First-principles data

monoclinic RbSnCl<sub>3</sub> (rubidium tin chloride) (P2<sub>1</sub>/m), (100) surface plane, 22.0 Å thin film / PBEsol+D3 / conduction band minimum below the vacuum level 2.43 eV
tetragonal HgCuAgGeTe<sub>4</sub> (I-4), Ga<sub>Hg</sub>, 1-in-5 replacement / vdW-DF2 / theoretical HOMO-LUMO energy gap ΔE<sub>HL</sub> 0.000 eV
Zr2FeIn (P4/mmm) / LDA / mean density of states in a window of roughly ±0.2 eV centred on E<sub>F</sub> 0.926 states/eV per atom / spin polarization around the Fermi energy 27.65 % / largest on-site spin moment 0.685 μ_B
hexagonal Y<sub>3</sub>Rh<sub>2</sub>NiIn<sub>3</sub> intermetallic (P-62m), (10-10) surface plane, 12.8 Å thin film / HSE06 / theoretical band gap 0.00 eV